{"compound": "CoLaNiSe₆Y", "space_group": "R3", "method": "WC", "remark": "doubtful: it includes the strain energy of another functional's geometry", "formation energy referenced to the R-3 phases of La₂CoNiSe₆ and Y₂CoNiSe₆ [meV per atom]": 10.11}